Computed values

vacancy-compensated Lu-doped Hf0.5Zr0.5O2 in the antipolar Pbca structure, 6.25% Lu on cation sites, 1.56% V_O on O sites, εxx = εyy = +2% referred to the polar phase's (001) plane, this phase's own lowest-energy orientation, one SQS realization, Hf15Zr15Lu2O63 | r2SCAN+rVV10 | effective coordination number around Lu 6.4 | average bond length of Lu 2.233 angstrom | effective coordination number around Hf 6.8 | average bond length of Hf 2.145 angstrom | effective coordination number around Zr 6.7 | average bond length of Zr 2.157 angstrom
antipolar orthorhombic (Pbca) ZrO2 with Lu on 6.25% of the cation sites and compensating vacancies on 1.56% of the O sites, clamped to the polar phase's (111) plane at 0% biaxial strain, in its own lowest orientation, one quasi-random Zr30Lu2O63 cell | r2SCAN+rVV10 | effective coordination number around Lu 6.4 | average bond length of Lu 2.220 angstrom | effective coordination number around Zr 6.7 | average bond length of Zr 2.148 angstrom | effective coordination number around O 3.4 | average bond length of O 2.150 angstrom